{"compound": "non-crystalline SiO2 with 4.1 surface OH groups per square nanometer", "system": "reaction O-H* + SiH2I2 → O-SiH2I* + HI at a full inhibitor layer of (dimethylamino)trimethylsilane (bound by SiMe3(NMe2) + H* → SiC3H9* + C2H7N; 2.8 per nm²), 1.45 nm² cell", "method": "r2SCAN+rVV10", "remark": "one patch of a glass that a learned potential made; the slab has a lower form", "H–I distance between the reacting atoms in the transition state [Å]": 2.33, "Si–O distance between the reacting atoms in the transition state [Å]": 1.88, "O–H distance between the reacting atoms in the transition state [Å]": 1.00, "Si–I distance between the reacting atoms in the transition state [Å]": 2.84}